Calculated properties

Task: estimate the PBEsol result for diffusion of the pair of substitutional Mg and a vacancy on Si sites along the (211) twin boundary in C11b MoSi2 (remark: not checked against measurements; may be too low, as the bulk's cell is small).
Answer: segregation energy from the same defect in bulk MoSi2 (negative if bound) -2.67 eV

Q: What does r²SCAN give for diffusion of the interstitial O along the coincidence interface of tetragonal MoSi2(110) with Ti-terminated TiN(111) (4:9 supercell match, relative rotation 0.1°, with the strain (0.9% and 0.6%) applied to TiN) (remark: this method missed its lab check; an idealized interface)?
A: The segregation energy from the same defect in bulk MoSi2 (negative if bound) is -3.87 eV.